PbSnI6 (lead tin iodide) in R3, rhombohedral, freestanding sheet, 2 layers; LDA; electron affinity 5.6 eV